According to r2SCAN+rVV10 on rev-vdW-DF2 geometries, an ordered monolayer of the thiol C2H6S (R-SH → RS* + ½ H2, R = ethyl) on pristine (111) facet of Ir (5.24 molecules per nm², 1 per cell) (remark: not checked against measurements) has a bare-substrate work function of 5.64 eV. At the optB88-vdW on rev-vdW-DF2 geometries level, an ordered monolayer of the phosphonic acid C8H19O3P (R-PO(OH)2 → RPO3H* + ½ H2, R = octyl) on pristine (111) facet of Pt (4.28 molecules per nm², 2 per cell) (remark: not checked against measurements; noisy by about 0.05 eV) shows a bare-substrate work function of 6.00 eV. According to optB88-vdW on rev-vdW-DF2 geometries, an ordered monolayer of the alkyne C10H18 (R-C≡CH → RCC* + ½ H2, R = octyl) on bare Ag(111) (5.56 molecules per nm², 2 per cell) (remark: not checked against measurements; noisy by about 0.05 eV) has a bare-substrate work function of 4.79 eV. According to r2SCAN+rVV10 on rev-vdW-DF2 geometries, an ordered monolayer of the carboxylic acid C8H8O2 (R-COOH → RCOO* + ½ H2, R = benzyl) on pristine (111) facet of Al (3.63 molecules per nm², 1 per cell) (remark: not checked against measurements) has a bare-substrate work function of 4.17 eV.